Simulation summary

With scalar-relativistic r²SCAN, we obtain for the Zn + Zn system (two neutral atoms in free space) (lowest-energy state found, with respect to the isolated atoms) (remark: not checked against measurements) an interaction energy at a separation of 2 Å of 1.364 eV, an interaction energy at a separation of 2.2 Å of 0.538 eV, an interaction energy at a separation of 2.4 Å of 0.167 eV, an interaction energy at a separation of 2.6 Å of 0.008 eV and an interaction energy at a separation of 2.8 Å of -0.050 eV. Calculations on a freestanding HfO₂ membrane with (011) faces and 3 cation layers, derived from the polar oIII polymorph (Pca2_1) (c as the polar axis, unpassivated, surface polarity assigned as cleaved) with one-shot HSE06 on r²SCAN+rVV10 orbitals and geometries (remark: not checked against measurements) yield a parent-crystal ΔE vs. bulk monoclinic (P21/c) of 71.9 meV per cation. With RPBE//r²SCAN+rVV10, we obtain for the reaction Si2H6(g) → SiH3* + SiH3* (dissociative adsorption) at the two atoms of one dimer (bare Ge and bare Ge) on otherwise hydrogen-terminated Si(001) 2x1 surface (in-plane supercell area 2.36 nm²) (remark: not checked against measurements) an adsorption energy prior to reaction, negative for binding of 0.17 eV and a reaction energy from separated reactants to product of -1.33 eV. With r²SCAN+rVV10, we obtain for tetragonal (P42/nmc) ZrO2 with Ga on 6.25% of the cation sites and Nb on 6.25% of the cation sites (stress-free, one quasi-random Zr28Ga2Nb2O64 cell) a V per cation of 33.49 Å³. With PBEsol ΔSCF on r²SCAN+rVV10 geometries, we obtain for a Cl atom (bonded to B) of intact adsorbed BCl3 on Ru(0001) slab with an ordered (2×2) overlayer of O adatoms in threefold hcp positions (¼ monolayer) (surface concentration Γ = 0.99 nm⁻²) (remark: not checked against measurements; at best metastable, as a reacted form is lower) a BE(Cl 2p3/2) + Φ(adsorbate-free surface) − BE(Cl 2p3/2, Cl bonded to B in BCl₃ gas) of -2.83 eV. With harmonic transition-state theory on RPBE//rev-vdW-DF2, we obtain for the surface reaction CH₂C(CH)O* + O* ⟶ CH₂C(C)O* + OH* on the Rh(111) slab a lg(kf/s⁻¹) at 200 °C, site-normalised, unit coverages of 0.0, a lg(kf/s⁻¹) at 300 °C, site-normalised, unit coverages of 2.3, a lg(kf/s⁻¹) at 400 °C, site-normalised, unit coverages of 3.9 and a log10 kb (s⁻¹ per site, unit coverages) at 300 °C of 4.3. Calculations on borosilicate glass B-O scission by OH⁻ (aqueous, cluster model BF₂-OSi(OH)₃) (with 3 extra explicit water molecules and 1 M etchant, via an associative route) with PBE0-D3(BJ)/SMD//B3LYP-D4 (remark: this method missed its lab check; no saddle was found, so a constrained structure stands in for it) yield a free energy of TS1 with respect to the isolated reactants at 25 °C (B–O formation with 2 H transfers) of -21.0 kJ/mol and a ΔG‡(TS2) with respect to the separated reactants for B–O bond scission at 25 °C of -18.6 kJ/mol. Calculations on an O vacancy in a stack of monoclinic HfO2(010) between TiN(001) electrodes with 7.5 more O per nm² (7.0 Å from the electrode's outer plane at interface 2, in the monoclinic HfO2, at a site bonded to 4 Hf, 9.4×10¹³ per cm²) with LAK (remark: one site in one model; only metastable here) yield a charge state at the electrode Fermi level of 0.00 e and a number of electrons transferred from the defect to the electrode (Bader) of 0.02. With binary-encounter-Bethe (BEB) theory on Hartree-Fock orbitals with an ωB97M-V threshold, we obtain for gaseous InF3(CO) (name: carbonyltrifluoroindium) (remark: not checked against measurements) a Maxwellian EII rate coefficient at kT_e = 2 eV of 2.2e-17 m³/s, a Maxwellian EII rate coefficient at kT_e = 3 eV of 3.5e-16 m³/s, a Maxwellian EII rate coefficient at kT_e = 5 eV of 4.1e-15 m³/s and a Maxwellian EII rate coefficient at kT_e = 10 eV of 3.4e-14 m³/s. Calculations on antipolar Pbca-Hf₀.₅Zr₀.₅O₂ with 6.25% of the host cations replaced by aluminum and 1.56% of the oxygen sites left vacant to compensate (in-plane lattice fixed to the polar phase's (001) plane at -2% biaxial strain, most stable orientation of this phase, one Hf₁₅Zr₁₅Al₂O₆₃ special quasirandom structure) with r²SCAN+rVV10 (remark: not checked against measurements) yield a smallest of the three pseudocubic lattice parameters of 4.919 angstrom, a pseudocubic lattice parameter bpc, with apc ≤ bpc ≤ cpc of 5.135 angstrom and a longest pseudocubic lattice parameter of 5.220 angstrom. With DFT (r2SCAN), we obtain for a vacancy–oxygen defect pair (VN–ON) in β-Si₃N₄ (lowest formation energy configuration for each q) (remark: the pair may not be bound; its two charges lie on unlike sites or axes; not checked against measurements) a transition level (2+/0) above Ev of 1.39 eV, a pressure derivative of the (+2/0) level position above the valence-band maximum of 5 meV/GPa and a rate of change with pressure of EC − ET for the (+2/0) level of 9 meV/GPa. With a collision-limit estimate on PBE0-D3(BJ), we obtain for the gas-phase reaction SH2 → SH + H (remark: not checked against measurements) a log10 of the upper limit to the high-pressure-limit rate constant (s⁻¹) at 200 °C of -24.8, a log10 of the upper limit to the high-pressure-limit rate constant (s⁻¹) at 300 °C of -17.6 and a log10 of the upper limit to the high-pressure-limit rate constant (s⁻¹) at 400 °C of -12.6. With ωB97M-V/SMD//B3LYP-D4 with no outer waters, we obtain for [BaCl(H₂O)₇]+ (solvent: water) (distorted dodecahedral, singlet) an orbital energy of the HOMO of -9.942 eV, a LUMO energy (may be a diffuse state) of 0.259 eV, a continuum solvation energy of -339.7 kJ/mol and a dipole moment relative to the centre of mass of 15.62 D. Calculations on CCHC* → CHC* + C* on Ir(211) with r²SCAN+rVV10//rev-vdW-DF2 (remark: not checked against measurements) yield a reaction energy relative to isolated adsorbed species, without coadsorbate interactions of -0.55 eV. Calculations on an isolated pair of neutral Tc and Bi atoms (lowest electronic state found, relative to the separate atoms) with scalar-relativistic CCSD(T) (remark: not checked against measurements) yield an interaction energy at a separation of 1.1 Å of 202.4 eV. With DFT (r2SCAN), we obtain for substitutional Te solute on the W site at a coherent (112) twin boundary in cubic W in Im-3m (remark: not checked against measurements) an E_seg at the site nearest the fault plane, negative for binding of -0.438 eV and a segregation energy at the lowest-energy site near the fault (negative = bound) of -0.640 eV. With RPBE//rev-vdW-DF2, we obtain for the reaction SiBr4* → SiBr3* + Br* on Si-terminated C49-TiSi2(021) (axes a < c < b) (remark: the reactant is unbound in this method, so this means little) an energy barrier for the surface reaction from the adsorbed initial state of 0.52 eV. Calculations on a silicon-on-nickel antisite (SiNi) in cubic NiSi₂ in Fm-3m with PBEsol + defect scattering theory (remark: not checked against measurements; the real crystal may never be dilute in its defects) yield a dilute-limit defect resistivity per at.% of 15.0 μΩ cm per at.%. Calculations on a free pair of neutral krypton and rubidium atoms (most stable electronic state found) with scalar-relativistic r²SCAN yield a HOMO energy at 2.2 Å of -2.31 eV, a HOMO energy at 2.4 Å of -2.29 eV, a HOMO energy at 2.6 Å of -2.29 eV, a HOMO energy at 2.8 Å of -2.29 eV, a HOMO energy at 3 Å of -2.31 eV and a HOMO energy at 3.25 Å of -2.33 eV. Calculations on an unsupported 5-cation-layer Hf₀.₅Zr₀.₅O₂ (111) slab cleaved from the monoclinic P21/c phase (alternating planes of hafnium and zirconium, uptake of 3 NH₃ per 49 Å² cell on each face) with r²SCAN+rVV10 (remark: not checked against measurements; sensitive to the arrangement of H) yield a distance between cation planes 1 and 2, counting from the side with the higher vacuum potential of 2.831 angstrom, a distance between cation planes 2 and 3, counting from the side with the higher vacuum potential of 2.831 angstrom, a distance between cation planes 3 and 4, counting from the side with the higher vacuum potential of 2.830 angstrom and a distance between cation planes 4 and 5, counting from the side with the higher vacuum potential of 2.825 angstrom. Calculations on the dissociative attachment of a free electron to TaCl₂Br₂ (gas phase, products TaClBr₂⁻ and Cl) with B2GP-PLYP-D3(BJ)//ωB97X-D3(BJ) (remark: not checked against measurements) yield an Eth (thermochemical, 0 K) of 3.04 eV. Calculations on the reaction Al(CH3)3(g) + 1/2 [NiCl2]2(g) → Ni(s) + Al(CH3)Cl2(g) + 2 CH3(g) with optB88-vdW//rev-vdW-DF2 (remark: this method missed its lab check, putting depositions too far uphill) yield an electronic reaction energy ΔEr of 0.47 eV, a reaction free energy at 200 °C with each gas at 1 bar of -0.52 eV, a reaction free energy at 300 °C with each gas at 1 bar of -0.69 eV and a reaction free energy at 400 °C with each gas at 1 bar of -0.86 eV. With ωB97M-V//ωB97X-D3(BJ), we obtain for the gas-phase ion-pair formation e⁻ + PEt2 → PEt⁻ + C2H5⁺ + e⁻ (remark: not checked against measurements) an Eth (thermochemical, 0 K) of 10.06 eV. With RPBE//rev-vdW-DF2, we obtain for EtCpH* on Mo(110) (EtCpH: 1-ethylcyclopentadiene) (remark: the same calculation in rev-vdW-DF2 missed its lab check) a surface binding energy of the adsorbate, Eb (negative if bound) of -0.81 eV and a formation energy ΔEf with respect to gaseous CH₄ and H₂ of 7.14 eV. Calculations on SiF₃I → SiF₃ + I (gas phase) with PBE0-D3(BJ)//ωB97X-D3(BJ) (remark: not checked against measurements) yield a bond dissociation energy (BDE) at 0 K of 3.34 eV. Calculations on dissociative electron attachment to gas-phase V(NH₂) giving V⁻ + NH₂ with B2GP-PLYP-D3(BJ)//ωB97X-D3(BJ) (remark: not checked against measurements) yield an Eth (thermochemical, 0 K) of 2.91 eV. Calculations on diffusion of the Ni vacancy along the (111) twin boundary in MnP-type NiSi with DFT (r2SCAN) (remark: not checked against measurements) yield an energy change on moving the defect from bulk NiSi to the boundary (negative if energetically favourable) of -0.32 eV. Calculations on Zn/Sn co-substituted wurtzite AlN with cation-site fractions of 25% Zn and 25% Sn (zero pressure, one Al₂₄Zn₁₂Sn₁₂N₄₈ SQS) with r²SCAN+rVV10 yield an effective CN of N of 3.8 and an average bond length lav of N of 1.960 angstrom. Calculations on reacted Br2 (split into 2 × Br (on Cu)) on uncovered (111) face of copper (surface concentration Γ = 1.14 nm⁻²) with r²SCAN on r²SCAN+rVV10 geometries (remark: other products may be lower) yield a work function Φ of the adsorbate/substrate system of 4.93 eV. Calculations on the transformation of Si(OH)₃(OB(OH)₂) into P(O)(OH)₂(OB(OH)₂) by aqueous H₃PO₄ with Si(OH)₄ as the by-product (non-ionized species at 1 mol·L⁻¹ in pure water, solvent not modeled explicitly) with ωB97M-V/SMD//B3LYP-D4 (remark: checked against only a few measurements) yield a ΔG_rxn at 25 °C of 6.8 kJ/mol and an electronic reaction energy ΔE of 6.8 kJ/mol. With r²SCAN+rVV10, we obtain for Mg adatom on a freestanding h-BN monolayer (remark: not checked against measurements) an E_form of the neutral defect relative to bulk hcp Mg of 1.68 eV. Calculations on Mo(NH)Br₄* dissociation to Mo(NH)Br₃* and Br* on the Mo/N termination of β-Mo₂N(001) with r²SCAN+rVV10//rev-vdW-DF2 (remark: this method puts whole depositions too far uphill; the program warned about an electronic state) yield a reaction energy relative to isolated adsorbed species, without coadsorbate interactions of -0.94 eV.